First-principles data

[PBEsol] NbMo7 (space group I4/mmm, No. 139): ρ(300 K) = 5.3 μΩ·cm
[PBEsol] chalcopyrite AuInTe2 (remark: doubtful): c-axis lattice thermal conductivity at room temperature = 0.613 W/(m K)
[PBEsol] Ti3WPt2 (space group P4/mmm, No. 123): minimum optical phonon frequency ω_min at the Γ point (imaginary modes negative) = 74.03 cm⁻¹
[r2SCAN] MgCu2B2 (space group I4/mmm): ΔEf = 0.08 eV/atom
[HSE03] TiV5C4N2 (space group C2): volume = 8.8 Å^3/atom
[HSE06] Fe3Pt6MnNi2 (space group C2/m, No. 12) (remark: not the ground state): D(E) averaged from about 0.4 eV below to about 0.4 eV above EF = 0.320 states/eV per atom, DOS spin polarization near EF = -36.97 %, largest local magnetic moment (spin contribution) = 4.314 μB, ΔH_mix relative to FePt2Ni (Cmmm) and FePt2Mn (Cmmm) = 0.516 meV/atom
[GW (G₀W₀@HSE06)] 2H-AgAlO2: theoretical min. direct gap = 4.590 eV
[PBEsol] Ga2SbS4 (space group I4/m): bulk modulus B = 24 GPa
[PBEsol] NbRh2Al3 (space group P4/mmm, No. 123): D(E) averaged from about 0.2 eV below to about 0.2 eV above EF = 0.380 states/eV per atom, Voigt–Reuss–Hill shear modulus = 93.08 GPa, E_VRH = 239.3 GPa, C11 = 309.9 GPa, C12 = 123.0 GPa, C13 = 140.2 GPa
[r2SCAN+D3(BJ)] Si2Sb2Te3Se3 (space group P1): hole effective mass (harmonic mean over directions) = 0.720 m_e, highest zone-center phonon frequency of the computed cell = 520.8 cm⁻¹, ΔH_mix relative to SiSbTe3 (R-3) and SiSbSe3 (R-3) = 4.756 meV/atom
[LDA] ZrSiC2 (space group P63mc, No. 186): hole effective mass (harmonic mean over directions) = 0.184 m_e
[r2SCAN] Ba2AuO2Cl (space group R-3m): effective mass of electrons = 0.69 m_e